DFT results

MnNb15O11 in No. 123, double counting: following, bands: pbesol, kelvin: 600; PBEsol+DMFT at 600 K, paramagnetic; charge gap of the paramagnetic DMFT solution: 0.0 eV; long-time local moment from DMFT: 3.47 μB; instantaneous local moment from dynamical mean-field theory: 3.75 μB
NiFeHfO5 in P-1; r²SCAN+U (remark: the magnetic order is undecided); largest atom-resolved magnetic moment: 3.70 μB; net magnetization: 0.50 T; energy change from FM to the most stable non-FM ordering: -28 meV per magnetic atom
Sr3RuCu2 in No. 193; r2SCAN; magnetic moment: 0.00 Bohr magnetons per atom
Zr(HPO4)F2 in No. 3; AFQMC on cohesion (against r²SCAN+rVV10); cohesive energy correction ΔE_coh from AFQMC: -0.08 eV atom⁻¹